Computed values

DFT-r2SCAN gives the yttrium-niobium pair (Y_{Zr}–Nb_{Zr}) in monoclinic zirconium(IV) oxide [P2₁/c] a trap level Et − Ev (0/-) of 3.43 eV and a trap level Et − Ev (-/2-) of 3.90 eV.
r2SCAN+rVV10 with HSE06 band edges gives a nitrogen-on-sulfur substitution in monoclinic BiAc₂Rb₃S₆ [C2/m] (on the 8j site with fractional coordinates 0.23, 0.34, 0.71) a trap level Et − Ev (3+/2+) of 0.57 eV, a trap depth Ec − Et (3+/2+) of 3.19 eV, a trap level Et − Ev (0/-) of 0.93 eV and a trap depth Ec − Et (0/-) of 2.83 eV.
r2SCAN with HSE06 band edges predicts that a fluorine-on-tellurium substitution in wurtzite beryllium telluride has a trap level Et − Ev (+/0) of 1.78 eV, a trap depth Ec − Et (+/0) of 1.13 eV, a trap level Et − Ev (0/-) of 1.84 eV and a trap depth Ec − Et (0/-) of 1.08 eV.
DFT-HSE06 predicts that a nitrogen-on-oxygen substitution in monoclinic ZrCa₃Si₂O₉ [P2₁/c] (Wyck. 4e, frac. coords [0.38, 0.61, 0.73]) has a trap level Et − Ev (+/0) of 0.93 eV, a trap depth Ec − Et (+/0) of 5.40 eV, a trap level Et − Ev (0/-) of 2.13 eV and a trap depth Ec − Et (0/-) of 4.21 eV.